Formula & Case & Method & Remark & Quadrupole coupling C_Q of ¹⁷O [MHz] \\
\hline
amorphous InGaZnO4 of low density (5.24 g/cm³) & O atom (bonded to 1 In and 2 Ga; 2.87 Å from the defect) at an O vacancy holding one H (charge -1; as H on metal; the missing O was bonded to 2 Ga and 1 Zn; nearest metals Zn at 1.5 Å, Ga at 1.7 Å, Ga at 2.1 Å, In at 3.3 Å and In at 3.8 Å) & HSE06 on r2SCAN geometries & such values missed their lab check; a learned potential made the glass; metals trap two of the electrons, and in HSE06 such forms are almost never as stable as charge +1 & 3.42 \\